First-principles data

We ran HSE06+D3 on Sb2AsS2 (space group C2/m) (ε_biax = +0.75% in the (001) plane) and found that its lattice constant a is 10.88 Å, its lattice constant b is 3.962 Å, its lattice constant c is 12.43 Å, its density is 5.230 g/cm³, its mean distance to the nearest neighbour is 2.450 Å and its shortest distance from S to its first shell of neighbours is 2.425 Å. Measurements on unstrained Sb2AsS2 (paakkonenite, C2/m) find a density of 5.21 g/cm³.
We ran HSEsol on Ag2Au5V (space group I4/mmm) and found that its density of states within about 0.2 eV of the Fermi level is 0.264 states/eV per atom, its spin polarisation near the Fermi level is 8.50 % and its largest spin moment on one atom is 2.560 μB.
When SrO2 (space group Pnma) (at 10 GPa) is calculated with PBEsol+D3 (remark: doubtful), the hole mass (harmonic mean over directions) is 1.693 m_e.
When BeCdPb2Se4 (space group P3m1) is calculated with optPBE-vdW, the hole mass (harmonic mean over directions) is 0.820 m_e.